Computed values

At the PBE0@PBE level, Zn2SO (space group P-4m2, No. 115) shows a calculated electronic band gap of 2.42 eV. As measured, ZnO0.5S0.5 (alloy) has a band gap of 2.6 eV (films by pulsed laser deposition and ALD).
According to DFT (PBE), ordered Sn0.25Si0.25Ge0.5 (space group I-42d, No. 122) (remark: doubtful: the gap is so narrow that the bands may be crossed or inverted) has a calculated electronic band gap of 0.11 eV.
At the PBE0@PBE level, the (11-20) surface of wurtzite MgTe (space group P63mc) (9.1 Å film) shows a calculated electronic band gap of 4.16 eV. Measurements on bulk MgTe (β, wurtzite, P63mc) find a band gap of 3.49 eV (direct).
According to DFT-LDA, NaLiTa2O6 (space group R3, No. 146) has a calculated electronic band gap of 3.26 eV.
At the DFT (PBEsol) level, CdCrSe2 (space group R3m, No. 160) shows a calculated electronic band gap of 0.00 eV.
According to HSE06 hybrid DFT, the (001) facet of θ-aluminium oxide (10.9 Å thick) has a calculated electronic band gap of 4.42 eV. Experimentally, bulk Al2O3 (θ, C2/m) has a band gap of 7.4 eV.
According to PBE0+D3(BJ), ZrTiGe2O8 (space group Immm, No. 71) has a calculated electronic band gap of 3.87 eV.
According to r2SCAN meta-GGA, ordered ZnS0.8Te0.2 (space group I-4m2, No. 119) has a calculated electronic band gap of 1.56 eV.
At the GLLB-SC level, cubic barium dichloride (space group Fm-3m, No. 225) shows a calculated electronic band gap of 9.73 eV.
According to HSE06 hybrid DFT, the (11-20) surface of CdHgSTe (space group P3m1) (8.7 Å film) has a calculated electronic band gap of 1.99 eV.
According to DFT (PBEsol), the (110) facet of gamma-CuTi-type ZrAg (4.9 Å thick) has a calculated electronic band gap of 0.00 eV.
According to HSE06@PBE, the (110) facet of B2 caesium chloride (17.2 Å thick) has a calculated electronic band gap of 5.69 eV. Measurements on bulk CsCl (CsCl type, Pm-3m) find a band gap of 8.3 eV (mostly low-temperature values).